compound & system & functional & remark & result \\
\hline
amorphous oxide of Ga and Zn in the atomic ratio 1:2 & Zn atom (bonded to 4 O; 3.40 Å from the defect) at interstitial H (charge -1; as H on metal; nearest metals Zn at 1.7 Å, Ga at 1.7 Å, Ga at 2.7 Å, Zn at 2.8 Å and Zn at 3.1 Å) & r2SCAN & not checked against measurements; a learned potential made the glass; usually not the lowest form at this charge; without the cell's charged background, about 0.2 eV higher per unit of positive charge; with the core hole its sign may differ & initial-state Zn 1s core-level binding energy shift relative to the Zn average in the defect-free film -0.31 eV; initial-state zinc 1s core-electron binding energy minus that of the same atom without the defect 0.05 eV \\
amorphous oxide of In and Zn in the atomic ratio 1:2 & Zn atom (neighbours O at 1.98, 1.99, 2.17 and 2.20 Å; H at 1.67 Å; nearest metal Zn at 2.92 Å; 1.67 Å from the defect) at interstitial H (charge -1; as H on metal; nearest metals Zn at 1.7 Å, Zn at 2.0 Å, In at 2.0 Å, In at 2.8 Å and Zn at 3.3 Å) & r2SCAN & not checked against measurements; a learned potential made the glass; it may ionize in a larger cell; usually not the lowest form at this charge; without the cell's charged background, about 0.2 eV higher per unit of positive charge; with the core hole its sign may differ & initial-state Zn 1s core-level binding energy shift relative to the Zn average in the defect-free film 0.08 eV; initial-state zinc 1s core-electron binding energy minus that of the same atom without the defect -0.07 eV \\
amorphous oxide of In and Zn in the atomic ratio 2:1 & Zn atom (bonded to 4 O; 2.51 Å from the defect) at two interstitial H from a split H2 (charge 0; as one H on metal and a hydroxyl; the metals nearest to either H are Zn at 1.8 Å, In at 2.0 Å, Zn at 2.5 Å, In at 2.6 Å and In at 2.6 Å) & r2SCAN & not checked against measurements; a learned potential made the glass; with the core hole its sign may differ & initial-state Zn 1s core-level binding energy shift relative to the Zn average in the defect-free film 0.74 eV; initial-state zinc 1s core-electron binding energy minus that of the same atom without the defect 0.43 eV \\
amorphous In-Zn oxide (In:Zn = 1:3) & Zn atom (bonded to 4 O; 3.33 Å from the defect) at an O vacancy (charge +2; the missing O was bonded to 4 Zn; nearest metals Zn at 1.9 Å, Zn at 2.1 Å, Zn at 2.4 Å, Zn at 2.9 Å and Zn at 2.9 Å) & r2SCAN & not checked against measurements; a learned potential made the glass; without the cell's charged background, about 0.2 eV higher per unit of positive charge; with the core hole its sign may differ & initial-state Zn 1s core-level binding energy shift relative to the Zn average in the defect-free film 0.06 eV; initial-state zinc 1s core-electron binding energy minus that of the same atom without the defect 0.00 eV \\
amorphous 1:3:6 indium-gallium-zinc oxide & Zn atom (neighbours O at 1.93, 1.98 and 2.00 Å; H at 1.62 Å; nearest metal Zn at 2.72 Å; 1.62 Å from the defect) at an O vacancy holding one H (charge -1; as H on metal; the missing O was bonded to 1 Ga and 3 Zn; nearest metals Zn at 1.9 Å, Zn at 2.0 Å, Ga at 2.1 Å, Zn at 2.7 Å and Ga at 2.8 Å) & r2SCAN & not checked against measurements; a learned potential made the glass; metals trap two of the electrons, and in HSE06 such forms are almost never as stable as charge +1; without the cell's charged background, about 0.2 eV higher per unit of positive charge; with the core hole its sign may differ & initial-state Zn 1s core-level binding energy shift relative to the Zn average in the defect-free film 0.42 eV; initial-state zinc 1s core-electron binding energy minus that of the same atom without the defect 0.44 eV \\
amorphous oxide of In and Zn in the atomic ratio 1:5 & Zn atom (neighbours O at 1.91, 1.97, 2.00 and 2.04 Å; nearest metal Zn at 2.66 Å), undefected host, quenched structure no. 4 & r2SCAN & not checked against measurements; a learned potential made the glass & initial-state Zn 1s core-level binding energy shift relative to the Zn average in the defect-free film -0.09 eV \\
amorphous 1:1:2 indium-gallium-zinc oxide & Zn atom (bonded to 4 O; 3.76 Å from the defect) at interstitial H (charge -1; as H on metal; nearest metals Zn at 1.6 Å, In at 1.9 Å, Ga at 2.5 Å, Ga at 3.0 Å and Ga at 3.4 Å) & r2SCAN & not checked against measurements; a learned potential made the glass; usually not the lowest form at this charge; includes a lasting rearrangement of the glass; without the cell's charged background, about 0.2 eV higher per unit of positive charge; with the core hole its sign may differ & initial-state Zn 1s core-level binding energy shift relative to the Zn average in the defect-free film -0.22 eV; initial-state zinc 1s core-electron binding energy minus that of the same atom without the defect -0.18 eV \\
amorphous 2:1:3 indium-gallium-zinc oxide & Zn atom (bonded to 4 O; 3.15 Å from the defect) at an O vacancy holding one H (charge +1; as H on metal; the missing O was bonded to 3 In and 1 Zn; nearest metals In at 2.0 Å, In at 2.1 Å, Zn at 2.5 Å, In at 2.6 Å and Zn at 3.2 Å) & r2SCAN & not checked against measurements; a learned potential made the glass; without the cell's charged background, about 0.2 eV higher per unit of positive charge; with the core hole its sign may differ & initial-state Zn 1s core-level binding energy shift relative to the Zn average in the defect-free film -0.06 eV; initial-state zinc 1s core-electron binding energy minus that of the same atom without the defect 0.13 eV \\
amorphous oxide of Ga and Zn in the atomic ratio 2:1 & Zn atom (bonded to 4 O; 3.43 Å from the defect) at an O vacancy (charge 0; the missing O was bonded to 3 Ga; nearest metals Ga at 1.6 Å, Ga at 1.7 Å, Zn at 3.4 Å, Zn at 3.4 Å and Ga at 3.5 Å) & r2SCAN & not checked against measurements; a learned potential made the glass; includes a lasting rearrangement of the glass; with the core hole its sign may differ & initial-state Zn 1s core-level binding energy shift relative to the Zn average in the defect-free film -0.21 eV; initial-state zinc 1s core-electron binding energy minus that of the same atom without the defect 0.01 eV \\
amorphous 3:1:2 indium-gallium-zinc oxide & Zn atom (bonded to 5 O; 3.62 Å from the defect) at interstitial H (charge -1; as a hydroxyl; nearest metals Ga at 2.4 Å, Ga at 2.5 Å, In at 2.6 Å, In at 2.7 Å and Zn at 3.2 Å) & r2SCAN & not checked against measurements; a learned potential made the glass; it may ionize in a larger cell; metals trap two of the electrons, and in HSE06 such forms are almost never as stable as charge +1; without the cell's charged background, about 0.2 eV higher per unit of positive charge; with the core hole its sign may differ & initial-state Zn 1s core-level binding energy shift relative to the Zn average in the defect-free film -0.01 eV; initial-state zinc 1s core-electron binding energy minus that of the same atom without the defect -0.12 eV \\
amorphous In-Ga-Zn oxide (In:Ga:Zn = 5:1:3) & Zn atom (bonded to 4 O; 3.48 Å from the defect) at interstitial H (charge -1; as a hydroxyl; nearest metals In at 2.5 Å, In at 2.5 Å, Zn at 2.5 Å, In at 2.6 Å and In at 2.7 Å) & r2SCAN & not checked against measurements; a learned potential made the glass; it may ionize in a larger cell; metals trap two of the electrons, and in HSE06 such forms are almost never as stable as charge +1; includes a lasting rearrangement of the glass; without the cell's charged background, about 0.2 eV higher per unit of positive charge; with the core hole its sign may differ & initial-state Zn 1s core-level binding energy shift relative to the Zn average in the defect-free film -0.07 eV; initial-state zinc 1s core-electron binding energy minus that of the same atom without the defect -0.49 eV \\
amorphous InGaZnO$_4$ (a-InGaZnO$_4$) & Zn atom (bonded to 5 O; 3.64 Å from the defect) at interstitial H (charge +1; as a hydroxyl; nearest metals Zn at 2.6 Å, In at 2.6 Å, Ga at 2.6 Å, In at 2.7 Å and Zn at 2.8 Å) & r2SCAN & not checked against measurements; a learned potential made the glass; includes a lasting rearrangement of the glass; without the cell's charged background, about 0.2 eV higher per unit of positive charge; with the core hole its sign may differ & initial-state Zn 1s core-level binding energy shift relative to the Zn average in the defect-free film 0.05 eV; initial-state zinc 1s core-electron binding energy minus that of the same atom without the defect 0.07 eV \\